HSE run on Rb₂LiIrCl₆ in I4/m, No. 87 finished: computed band gap = 3.00 eV
r2SCANh run on Pb₂Sn₂TeS₂Se in Cm, No. 8 finished: computed band gap = 0.75 eV
B1WC run on SiSSe in Ima2, +1% biaxial strain in the (010) plane finished: computed band gap = 3.57 eV
evGW0@r2SCAN run on K₂La₂SSe₃ in P3m1, No. 156 finished: computed band gap = 3.70 eV
AM05+U run on MgGa₂SnAs₄ in I4̄2m, No. 121 finished: computed band gap = 0.34 eV
BEEF-vdW run on Y₃Hf₂ZrP₆ in C2/m, No. 12 finished: computed band gap = 0.00 eV
HSE run on fluorite-type CoSi₂, under +2.25% shear between [110] and [001] finished: computed band gap = 0.00 eV
HISS run on LaHgHfAs₃ in P2₁/m, No. 11 finished: computed band gap = 0.00 eV
MGGAC run on Y₂InAlN₄ in P3m1, No. 156 finished: computed band gap = 1.73 eV
HSE run on Sn₄Ge₃Si₃ in R3m, No. 160 (remark: doubtful) finished: computed band gap = 0.25 eV
B3PW91 run on NaLiBe₂P₂ in P3̄m1, No. 164 finished: computed band gap = 2.72 eV
HSE run on diamond cubic Sn, (111) plane strained biaxially by -1% finished: computed band gap = 0.00 eV; vs measured: unstrained Sn (α (gray tin), Fd-3m): band gap 0.0 eV (zero-gap)
N12-SX run on Ga₄NAs₂Sb in I4̄2m, No. 121, under 0.5 GPa finished: computed band gap = 1.18 eV
r2SCANh run on orthorhombic FeSe₂, (010) plane strained biaxially by +3% finished: computed band gap = 1.49 eV; vs measured: unstrained FeSe2 (Pnnm): band gap 0.9 eV
DSH run on AgZn₂I₅ in P1, No. 1, under 1.5 GPa finished: computed band gap = 4.04 eV
GW (G₀W₀@HSE06) run on Sr₂OTe in P4/nmm, No. 129 finished: computed band gap = 3.50 eV